Calculated properties

tetragonal (P42/nmc) ZrO2 with Sn on 3.12% of the cation sites and uncompensated vacancies on 1.56% of the O sites, stress-free, one quasi-random Zr31SnO63 cell
functional: HSE06 on r2SCAN+rVV10 geometries
remark: not checked against measurements
HOMO energy relative to the polar Pca2_1 phase, anion-aligned: 0.01 eV
conduction-band offset relative to the polar Pca21 phase (anion-aligned): 0.37 eV

amorphous Al2O3 surface with an OH density of 7.2 nm⁻², reaction ZnEt2 → ZnEt* + Et* (ZnEt2 = diethylzinc), lateral cell area: 1.11 nm²
functional: r2SCAN+rVV10
remark: one patch of a glass that a learned potential made; other bonds change too; the product is barely a minimum; the slab has a lower form
bond distance of the new Zn-O bond in the final state: 2.12 Å
bond distance of the new C-Al bond in the final state: 2.04 Å

reaction ScCp3(g) + 5/2 [AlCl3]2(g) + 8 H2(g) → Al3Sc(s) + 2 AlCp(g) + CpH(g) + 15 HCl(g)
functional: rev-vdW-DF2
remark: this method missed its lab check, putting depositions too far uphill
reaction energy without zero-point or thermal corrections: 21.01 eV
Gibbs free energy of reaction at 200 °C and 1 bar partial pressure of each gas: 16.04 eV
Gibbs free energy of reaction at 300 °C and 1 bar partial pressure of each gas: 15.03 eV
Gibbs free energy of reaction at 400 °C and 1 bar partial pressure of each gas: 14.05 eV

pristine Ru(0001), Cu atom (in C5H7CuO2; bonded to O, and to 3 Ru of the surface) of the adsorbed product of the step Cu(acac)2 → Cu(acac)* + acac*, surface coverage 0.99 nm⁻²
functional: r2SCAN ΔSCF on r2SCAN+rVV10 geometries
remark: its lab check passed, but had no case like this; its calibration, in a metal, may not carry over; the product may have lower forms; less sure for a transition metal in a compound
Cu 2p3/2 core-electron binding energy (CEBE) from EF on a scale anchored to one measured line: 932.11 eV

gas-phase dissociative electron attachment e⁻ + AlMe2(dmp) → AlMe(dmp)⁻ + CH3, dmp: 3-dimethylaminopropyl
functional: B2GP-PLYP-D3(BJ)//ωB97X-D3(BJ)
remark: not checked against measurements
thermochemical threshold Eth(0 K): 3.47 eV

(101) face of alpha-cristobalite SiO2 carrying 4.9 hydroxyls per square nanometre as single silanols, Si atom (in C3H9OSi; bonded to O and 2 C, and to O of the surface) of the adsorbed product of the step O-SiMe3* + H2O2 → O-SiMe2(OMe)* + H2O (earlier: SiMe3(NMe2) binds at O-H and loses NMe2 as HNMe2), surface coverage 0.61 nm⁻²
functional: r2SCAN+rVV10
remark: the product may have lower forms
bond length d(Si-O): 1.66 Å
bond length d(Si-C): 1.85 Å
Si–O bond length to the surface: 1.63 Å
vertical distance above the highest heavy atom of the adsorbate-free surface: 1.3 Å

nitrided SiO2 on Si(110), Si dangling bond (backed by three Si, a centre of the Pb family) near the interface, 1.0 Å into the Si from interface 2
functional: DFT (r2SCAN)
remark: one site in one model; the same calculation in HSE06 failed its lab check
U_eff = E(q+1) + E(q−1) − 2E(q) at q = 0: 0.79 eV

pristine W(110), Mo atom (bonded to 6 C) of intact adsorbed Mo(CO)6, surface coverage 0.88 nm⁻²
functional: r2SCAN ΔSCF on r2SCAN+rVV10 geometries
remark: not checked against measurements; at best metastable, as a reacted form is lower; less sure for a transition metal in a compound
Mo 3d5/2 core-level shift vs. Mo bonded to 6 C in gaseous molybdenum hexacarbonyl (adsorbate-free surface work function added): -2.05 eV
initial-state part of the Mo 3d5/2 shift (relative to Mo bonded to 6 C in gaseous hexacarbonylmolybdenum, after adding the adsorbate-free surface's work function): 0.53 eV
final-state (screening) part of the Mo 3d5/2 shift (relative to Mo bonded to 6 C in gaseous hexacarbonylmolybdenum, after adding the adsorbate-free surface's work function): -2.58 eV

cubic SrTiO3 (Pm-3m), Zn on Sr's site, with the pure elements as reservoirs
functional: hybrid DFT (HSE06)
remark: not checked against measurements
formation energy for EF in the middle of the band gap: 5.03 eV
favored charge state for the Fermi level at the gap center: 0.00 e
E_form at the VBM (q = +2): 3.38 eV
E_form at the VBM (q = 0): 5.03 eV

reaction Mo(acac)3* + H* → Mo(acac)2* + Hacac* on Mo(110), Hacac: acetylacetone (enol), acac: acetylacetonate
functional: rev-vdW-DF2
remark: this method missed its lab check; the saddle is only one stage's, and another may be higher; a much lower path may exist; DFT didn't follow the whole path
Ea relative to separately adsorbed reactants: 2.19 eV

dissociation of adsorbed Ta(CH3)2Cl into adsorbed Ta(CH3)Cl and CH3 on the Al-terminated Al3Ta(110) surface
functional: RPBE//rev-vdW-DF2
remark: this method puts whole depositions too far uphill
ΔEr (each adsorbed species calculated separately): -0.20 eV

gaseous Bi(OMe)3, name: trimethoxobismuth
functional: binary-encounter-Bethe (BEB) theory on Hartree-Fock orbitals with an ωB97M-V threshold
remark: not checked against measurements
peak total electron-impact ionisation cross-section: 16.7 Å²
electron energy at the ionization cross section maximum: 82 eV

4H-SiC (P63mc), N on C's site next to interstitial N, 4H polytype, charge +1, spin 1/2, on the quasi-cubic site of C, about Cs symmetry, nucleus: C with 4 Si at 1.86 to 1.89 Å, 2.83 Å from the atom with the most spin, mean of 2 alike
functional: r2SCAN on HSE06 geometries
remark: in a test radical the isotropic part was over 25% off the all-electron value
isotropic ¹³C hyperfine coupling constant: 16.0 MHz
¹³C anisotropic hyperfine parameter b (A∥ = a + 2b): 2.85 MHz

gas-phase reaction Ga(NH2)2(NMe2) → Ga(NH2)(NMe2) + NH2
functional: ωB97M-V//PBE0-D3(BJ) in PySCF
remark: not checked against measurements
BDE at 298 K: 378.4 kJ/mol

initially bare RuAl(110), after adsorbing 1.0 Br per nm², 1.00 nm² cell
functional: r2SCAN+rVV10
remark: r2SCAN+rVV10's magnetism here may be an artefact
mean net atomic charge (Bader) of added Br with 2 Ru neighbours: -0.46 e
d_Br-Ru (avg.), added Br bound to 2 Ru: 2.565 Å

IrLaGe (I4_1md), crystal structure from r2SCAN
functional: hybrid DFT (HSE06)
ballistic conductance per unit area across the (001) plane: 0.163 ×10¹⁵ S/m²
ballistic conductance per unit area across the (100) plane: 0.217 ×10¹⁵ S/m²
ballistic conductance per unit area across the (110) plane: 0.216 ×10¹⁵ S/m²
ballistic conductance per unit area across the (101) plane: 0.220 ×10¹⁵ S/m²
ballistic conductance per unit area across the (111) plane: 0.218 ×10¹⁵ S/m²